First-principles data

r2SCAN+U+rVV10 run on VBaHO₂ in P4/mmm, No. 123 finished: average volume per atom = 12.4 Å³/atom
r2SCAN run on Li2Fe5S8 in I-4m2 finished: enthalpy of formation = -0.61 eV per atom
PBE0 run on ScRb₃F₆ in Fm3̄m, No. 225 finished: enthalpy of formation = -3.41 eV per atom
PBE run on CuNiS4 in P21/c finished: enthalpy of formation = -0.18 eV per atom